We ran r²SCAN on an O atom (neighbours Ga at 1.86 Å (which has 4 O), Ga at 1.92 Å (5 O), In at 2.09 Å (4 O); 2.96 Å from the defect) at an O vacancy holding one H (charge +1; as H on metal; the missing O was bonded to 2 In and 2 Zn; nearest metals Zn at 1.7 Å, In at 2.3 Å, Zn at 2.4 Å, In at 2.8 Å and Zn at 4.3 Å) in amorphous InGaZnO₄ with a low mass density of 5.24 g cm⁻³ (remark: such values missed their lab check; a learned potential made the glass; includes a lasting rearrangement of the glass) and found that its C_Q (e²qQ/h) of ¹⁷O is 4.80 MHz and its ηQ is 0.61.